DFT results

| Formula | Case | Functional | Minimum principal value of the onsite force-constant tensor Φii of the sodium atom [eV/Å²] | Intermediate principal on-site spring constant k_mid of sodium [eV/Å²] | Largest eigenvalue of the on-site force-constant matrix of Na [eV/Å²] |
|---|---|---|---|---|---|
| w-aluminum nitride | interstitial sodium, defect charge of +1 | r²SCAN | 14.3 | 20.0 | 20.0 |